Formula & System & Method & Remark & Result \\
\hline
substitutional Ru on the Ni site in amorphous Ni$_{50}$Ta$_{50}$ & average over sites & r²SCAN & not checked against measurements; a learned potential made the glass; only 2 sites gave a value; sites were chosen for an easy hop of the host's atom & E$_{bind}$ to an adjacent Ni vacancy (> 0 for attraction) 0.24 eV; vacancy-mediated migration barrier into an adjacent Ni vacancy 1.38 eV \\
Cu on Ni's site in amorphous Zr61Ni39 & mean over sites & RPBE on r²SCAN geometries & not checked against measurements; a learned potential made the glass; only 2 sites gave a value; sites were chosen for an easy hop of the host's atom & E$_{bind}$ to an adjacent Ni vacancy (> 0 for attraction) -0.08 eV; vacancy-mediated migration barrier into an adjacent Ni vacancy 0.08 eV \\
substitutional W on the Ni site in amorphous Ni$_{50}$Ta$_{50}$ & average over sites & RPBE on r²SCAN geometries & not checked against measurements; a learned potential made the glass; only 2 sites gave a value; sites were chosen for an easy hop of the host's atom & E$_{bind}$ to an adjacent Ni vacancy (> 0 for attraction) 0.18 eV \\
substitutional Al on the Ni site in amorphous Ni$_{55}$W$_{45}$ & average over sites & PBEsol on r²SCAN geometries & not checked against measurements; a learned potential made the glass; only 2 sites gave a value; sites were chosen for an easy hop of the host's atom & E$_{bind}$ to an adjacent Ni vacancy (> 0 for attraction) -0.12 eV \\
Mo on Ni's site in amorphous Ni55W45 & mean over sites & RPBE on r²SCAN geometries & not checked against measurements; a learned potential made the glass; only 2 sites gave a value; sites were chosen for an easy hop of the host's atom & E$_{bind}$ to an adjacent Ni vacancy (> 0 for attraction) 0.00 eV \\
substitutional Au on the Ni site in amorphous Ni$_{50}$Zr$_{50}$ & average over sites & RPBE on r²SCAN geometries & not checked against measurements; a learned potential made the glass; only 1 site gave a value; sites were chosen for an easy hop of the host's atom & E$_{bind}$ to an adjacent Ni vacancy (> 0 for attraction) -0.14 eV; vacancy-mediated migration barrier into an adjacent Ni vacancy 0.36 eV \\
substitutional Ru on the Ni site in amorphous Ni$_{50}$Zr$_{50}$ & average over sites & r²SCAN & not checked against measurements; a learned potential made the glass; only 1 site gave a value; sites were chosen for an easy hop of the host's atom & E$_{bind}$ to an adjacent Ni vacancy (> 0 for attraction) -0.06 eV; vacancy-mediated migration barrier into an adjacent Ni vacancy 0.63 eV \\
substitutional Mo on the Ni site in amorphous Ni$_{60}$Nb$_{40}$ & average over sites & PBEsol on r²SCAN geometries & not checked against measurements; a learned potential made the glass; only 1 site gave a value; sites were chosen for an easy hop of the host's atom & E$_{bind}$ to an adjacent Ni vacancy (> 0 for attraction) -0.10 eV; vacancy-mediated migration barrier into an adjacent Ni vacancy 0.04 eV \\
Cu on Ni's site in amorphous Ni60Nb40 & mean over sites & r²SCAN & not checked against measurements; a learned potential made the glass; only 2 sites gave a value; sites were chosen for an easy hop of the host's atom & E$_{bind}$ to an adjacent Ni vacancy (> 0 for attraction) 0.04 eV; vacancy-mediated migration barrier into an adjacent Ni vacancy 0.21 eV \\
substitutional Cu on the Ni site in amorphous Ni$_{50}$Zr$_{50}$ & average over sites & PBEsol on r²SCAN geometries & not checked against measurements; a learned potential made the glass; only 1 site gave a value; sites were chosen for an easy hop of the host's atom & E$_{bind}$ to an adjacent Ni vacancy (> 0 for attraction) -0.02 eV; vacancy-mediated migration barrier into an adjacent Ni vacancy 0.55 eV \\
substitutional Cu on the Ni site in amorphous Ni$_{55}$W$_{45}$ & average over sites & RPBE on r²SCAN geometries & not checked against measurements; a learned potential made the glass; only 1 site gave a value; sites were chosen for an easy hop of the host's atom & E$_{bind}$ to an adjacent Ni vacancy (> 0 for attraction) -0.15 eV; vacancy-mediated migration barrier into an adjacent Ni vacancy 1.67 eV \\
substitutional Rh on the Ni site in amorphous Ni$_{55}$W$_{45}$ & average over sites & r²SCAN & not checked against measurements; a learned potential made the glass; sites were chosen for an easy hop of the host's atom & E$_{bind}$ to an adjacent Ni vacancy (> 0 for attraction) 0.07 eV \\
substitutional Mo on the Ni site in amorphous Ni$_{50}$Zr$_{50}$ & average over sites & PBEsol on r²SCAN geometries & not checked against measurements; a learned potential made the glass; only 1 site gave a value; sites were chosen for an easy hop of the host's atom & E$_{bind}$ to an adjacent Ni vacancy (> 0 for attraction) -0.24 eV; vacancy-mediated migration barrier into an adjacent Ni vacancy 0.49 eV \\